Sr₅Se₄Te (No. 71), under uniaxial strain of +3.6% in the [001] direction
functional: r2SCAN
ΔE vs. the undeformed cell: 7.767 meV/atom
uniaxial tensile stress (negative in compression): 2.138 GPa

Ga₃BNAs₃ (No. 38)
functional: HSE06
atomic volume: 17 Å³ per atom

WAu₃ (No. 47), constrained to the WPt₃ lattice
functional: PBEsol
mean density of states in a window of roughly ±0.2 eV centred on E_F: 0.530 states/eV per atom
mean Fermi velocity ⟨v_F⟩: 4.649 10⁵ m/s
ħω_p (directional average): 5.132 eV
product of resistivity and electron mean free path, averaged over directions: 10.94 10⁻¹⁶ Ω m²

ZrSn₂S₄Se₂ (No. 156), under uniaxial strain of -1.5% in the [112̄0] direction
functional: rVV10
atomic volume: 24 Å³ per atom

TiRuRh₂ (No. 123)
functional: PBEsol
elastic stiffness c13: 199.0 GPa
elastic stiffness c33: 401.8 GPa
elastic stiffness c44: 183.7 GPa
ħω_p (directional average): 6.661 eV
ab-plane unscreened plasma frequency: 6.495 eV
ω_p ∥ c: 6.983 eV

Sc₂SnSe₄ (No. 12)
functional: HSE06
calculated lowest direct bandgap: 1.489 eV

HgY (No. 221)
functional: PBEsol
mass per unit volume: 9.750 g/cm³
mean nearest-neighbor separation: 3.176 angstrom
lattice parameter a: 3.667 angstrom
⟨d_NN⟩ (Hg site, 8-fold coordination): 3.176 angstrom
measured: a = 3.677 Å (CsCl type)

GaAl₃P₃N (No. 38)
functional: r2SCAN
atomic volume: 18 Å³ per atom

SnGe (Pmm2)
functional: r2SCAN
mean density of states in a window of roughly ±0.2 eV centred on E_F: 0.049 states/eV per atom

CaSc₂ZrO₆ (No. 146)
functional: r2SCAN
lattice parameter a: 5.476 angstrom
lattice constant c: 14.45 angstrom
mass per unit volume: 4.212 g/cm³
mean nearest-neighbor separation: 2.082 angstrom
minimum first-shell coordination distance d_min of O: 2.037 angstrom
maximum first-shell O–neighbour separation r_max: 2.468 angstrom

MgCd₂HgSe₄ (No. 121)
functional: HSE06
formation enthalpy: -0.8 eV atom⁻¹

Pd2CuSn4 (R-3m), +0.8% biaxial strain in the (10-10) plane
functional: r2SCAN
atomic volume: 21 Å³ per atom

Cd₅Se₃Te₂ (No. 160)
functional: PBEsol
lowest ω_opt(Γ) (< 0 if imaginary): 20.83 cm^-1
average κ_L at 300 K: 4.019 W/m·K
lattice thermal conductivity κ_⊥ (normal to c) at 300 K: 4.234 W/m·K
direction-averaged lattice contribution to the thermal conductivity at 300 K with every element isotopically pure: 4.068 W/m·K

ZnHOF (No. 31)
functional: RPA@r2SCAN
total-energy difference E − E_R3m: -7.27 meV/atom

BaCuSn₃ (No. 107)
functional: TM
formation enthalpy: -0.5 eV atom⁻¹

Fr₂BaPbF₆ (No. 146)
functional: HSE06
max. Γ phonon freq. (computed cell): 390.2 cm^-1
excess enthalpy over a mechanical mixture of R3c FrPbF₃ and R3c FrBaF₃: 3.972 meV/atom

In6BiSbTe4 (C2/m)
functional: PBEsol
remark: without LO-TO splitting
maximum zone-center phonon frequency (no LO-TO splitting): 123 cm^-1

La₄Co₂Zn₂BC (No. 139)
functional: PBEsol
remark: without LO-TO splitting
maximum zone-center phonon frequency (no LO-TO splitting): 785 cm^-1

Ba₂BeN₂ (No. 139), under uniaxial strain of +0.75% in the [100] direction
functional: HSE06
calculated lowest direct bandgap: 1.618 eV

La3O4Cl (P4/mmm)
functional: r2SCAN
atomic volume: 19 Å³ per atom

AlYO₃ (No. 11)
functional: PBEsol
remark: without LO-TO splitting
maximum zone-center phonon frequency (no LO-TO splitting): 717 cm^-1

Ca₂Au₃Si (No. 25), constrained to the Sr₂Au₃Si lattice
functional: HSE06
calculated band gap E_g: 0.0 eV

FrAuSe (No. 63), constrained to the FrAuS lattice
functional: r2SCAN
static dielectric constant κ: 7

Zr₃SSeTe₄ (No. 156)
functional: r2SCAN+rVV10
mean density of states in a window of roughly ±0.2 eV centred on E_F: 0.151 states/eV per atom
G_Hill: 20.39 GPa
polycrystalline Young's modulus (Hill): 49.71 GPa
elastic stiffness c11: 89.73 GPa
elastic stiffness c12: 19.79 GPa
elastic stiffness c13: 10.08 GPa